Simulation summary

monoclinic Bi$_{2}$Sb$_{2}$Se$_{3}$TeS$_{2}$ in Pm was studied in PET-MAD-S 1.6+D3(BJ) (machine-learned potential), where its Voigt–Reuss–Hill shear modulus equals 18.44 GPa, its polycrystalline Young's modulus (Hill) equals 46.92 GPa, its ω$_{max}$(Γ) of the simulation cell equals 254.7 cm⁻¹, its enthalpy of mixing ΔH$_{mix}$ from the R3m end members Bi$_{2}$Sb$_{2}$Se$_{3}$Te$_{3}$ and Bi$_{2}$Sb$_{2}$Se$_{3}$S$_{3}$ equals 4.742 meV atom⁻¹ and its Hill-averaged Poisson ratio equals 0.272.
trigonal Sn$_{5}$SiGe$_{6}$ in P31m was studied in GFN1-xTB (tight binding), where its Voigt–Reuss–Hill shear modulus equals 25.67 GPa, its polycrystalline Young's modulus (Hill) equals 68.38 GPa, its ω$_{max}$(Γ) of the simulation cell equals 343.9 cm⁻¹, its enthalpy of mixing ΔH$_{mix}$ from the P63mc end members SiGe and SnGe equals -24.30 meV atom⁻¹, its Hill-averaged Poisson ratio equals 0.332 and its calculated Vickers hardness (empirical relation) equals 3.877 GPa.
Within SevenNet-0 (machine-learned potential), monoclinic BiSb$_{3}$Se$_{2}$Te$_{4}$ in Pm is found to have a Voigt–Reuss–Hill shear modulus of 5.55 GPa and a polycrystalline Young's modulus (Hill) of 15.32 GPa.
tetragonal LiAg$_{2}$NbS$_{4}$ in P-42m was studied in PBEsol, where its Voigt–Reuss–Hill shear modulus equals 10.77 GPa, its polycrystalline Young's modulus (Hill) equals 27.63 GPa, its ω$_{max}$(Γ) of the simulation cell equals 442.3 cm⁻¹, its Hill-averaged Poisson ratio equals 0.282, its longitudinal wave speed c$_{L}$ in a polycrystal equals 3.179 km s⁻¹ and its v$_{t}$ (polycrystal) equals 1.751 km s⁻¹.
Within SevenNet-l3i5 (machine-learned potential), triclinic GeC$_{3}$Si$_{16}$ in P1 is found to have a Voigt–Reuss–Hill shear modulus of 44.10 GPa, a polycrystalline Young's modulus (Hill) of 115.3 GPa, an ω$_{max}$(Γ) of the simulation cell of 662.6 cm⁻¹, an enthalpy of mixing ΔH$_{mix}$ from the Cm end members GeSi$_{4}$ and CSi$_{4}$ of 50.45 meV atom⁻¹, a Hill-averaged Poisson ratio of 0.308 and a calculated Vickers hardness (empirical relation) of 6.659 GPa.
Within GFN1-xTB (tight binding), W4S4Se3Te in Pm (remark: doubtful: it relaxed to a cell whose proportions differ from the given one's by over 8%) is found to have a Voigt–Reuss–Hill shear modulus of 45.14 GPa, a polycrystalline Young's modulus (Hill) of 110.4 GPa and a Hill-averaged Poisson ratio of 0.222.
Within MACE-MPA-0 (machine-learned potential), rock-salt GeC in Fm-3m is found to have a Voigt–Reuss–Hill shear modulus of 98.15 GPa, a polycrystalline Young's modulus (Hill) of 246.6 GPa, an elastic stiffness constant C$_{11}$ of 259.9 GPa, an elastic stiffness constant C$_{12}$ of 123.1 GPa and an elastic stiffness constant C$_{44}$ of 125.0 GPa.
monoclinic Pb$_{6}$S$_{3}$Se$_{2}$Te in C2/m was studied in PET-MAD-S 1.6 (machine-learned potential), where its Voigt–Reuss–Hill shear modulus equals 22.21 GPa, its polycrystalline Young's modulus (Hill) equals 55.60 GPa, its Hill-averaged Poisson ratio equals 0.251, its longitudinal wave speed c$_{L}$ in a polycrystal equals 2.951 km s⁻¹, its v$_{t}$ (polycrystal) equals 1.700 km s⁻¹ and its Debye temperature from elastic wave velocities equals 182.4 K.
tetragonal ScAlN$_{2}$ in P4/mmm was studied in MACE-MPA-0 (machine-learned potential), where its Voigt–Reuss–Hill shear modulus equals 152.6 GPa, its polycrystalline Young's modulus (Hill) equals 373.1 GPa, its enthalpy of mixing ΔH$_{mix}$ from the Fm-3m end members ScN and AlN equals 198.2 meV atom⁻¹, its Hill-averaged Poisson ratio equals 0.223, its longitudinal wave speed c$_{L}$ in a polycrystal equals 10.28 km s⁻¹ and its v$_{t}$ (polycrystal) equals 6.135 km s⁻¹.
Mo in Im-3m was studied in PET-MAD-S 1.6 (machine-learned potential), where its Voigt–Reuss–Hill shear modulus equals 102.1 GPa, its polycrystalline Young's modulus (Hill) equals 256.1 GPa, its elastic stiffness constant C$_{11}$ equals 309.4 GPa, its elastic stiffness constant C$_{12}$ equals 106.3 GPa, its elastic stiffness constant C$_{44}$ equals 102.4 GPa and its Hill-averaged Poisson ratio equals 0.255. Experiment gives it a shear modulus of 125.6 GPa, a Young's modulus of 331 GPa (wire), a C11 of 460 GPa (bcc), a C12 of 176 GPa (bcc, single crystal, 298 K), a C44 of 110 GPa (single crystal, 293 K, ultrasonic) and a Poisson's ratio of 0.32.
Within EAM (force field), tetragonal Co$_{2}$Cu in I4/mmm is found to have a Voigt–Reuss–Hill shear modulus of 61.53 GPa, a polycrystalline Young's modulus (Hill) of 162.9 GPa, an elastic stiffness constant C$_{11}$ of 266.6 GPa, an elastic stiffness constant C$_{12}$ of 66.97 GPa, an elastic stiffness constant C$_{13}$ of 130.7 GPa and an elastic stiffness constant C$_{33}$ of 195.5 GPa.
A15 Nb$_{3}$Al in Pm-3n was studied in PET-OMat-S (machine-learned potential), where its Voigt–Reuss–Hill shear modulus equals 29.58 GPa, its polycrystalline Young's modulus (Hill) equals 83.03 GPa, its elastic stiffness constant C$_{11}$ equals 180.0 GPa, its elastic stiffness constant C$_{12}$ equals 125.5 GPa, its elastic stiffness constant C$_{44}$ equals 31.25 GPa and its Hill-averaged Poisson ratio equals 0.404.
Within PET-MAD-S 1.6 (machine-learned potential), trigonal Hf$_{2}$ZrTa$_{3}$N$_{6}$ in P3m1 is found to have a Voigt–Reuss–Hill shear modulus of 183.4 GPa, a polycrystalline Young's modulus (Hill) of 441.1 GPa, an elastic stiffness constant C$_{11}$ of 499.5 GPa, an elastic stiffness constant C$_{12}$ of 144.5 GPa, an elastic stiffness constant C$_{13}$ of 100.3 GPa and an elastic stiffness constant C$_{33}$ of 533.9 GPa.
rhombohedral In$_{3}$Ga$_{2}$PAs$_{4}$ in R3m was studied in PBE (remark: doubtful), where its Voigt–Reuss–Hill shear modulus equals 29.02 GPa, its polycrystalline Young's modulus (Hill) equals 73.87 GPa, its elastic stiffness constant C$_{11}$ equals 95.38 GPa, its elastic stiffness constant C$_{12}$ equals 36.85 GPa, its elastic stiffness constant C$_{13}$ equals 28.05 GPa and its elastic stiffness constant C$_{33}$ equals 111.1 GPa.
Within PET-OMat-S (machine-learned potential), Sn3SiC4 in P-43m is found to have a Voigt–Reuss–Hill shear modulus of 100.3 GPa, a polycrystalline Young's modulus (Hill) of 243.7 GPa, an ω$_{max}$(Γ) of the simulation cell of 660.5 cm⁻¹, an enthalpy of mixing ΔH$_{mix}$ from the F-43m end members SiC and SnC of 68.28 meV atom⁻¹, a Hill-averaged Poisson ratio of 0.215 and a calculated Vickers hardness (empirical relation) of 15.14 GPa.
orthorhombic Sc$_{3}$Al$_{2}$N$_{5}$ in Immm was studied in PET-OMat-S (machine-learned potential), where its Voigt–Reuss–Hill shear modulus equals 151.7 GPa, its polycrystalline Young's modulus (Hill) equals 365.3 GPa, its ω$_{max}$(Γ) of the simulation cell equals 719.5 cm⁻¹, its Hill-averaged Poisson ratio equals 0.204, its longitudinal wave speed c$_{L}$ in a polycrystal equals 9.956 km s⁻¹ and its v$_{t}$ (polycrystal) equals 6.069 km s⁻¹.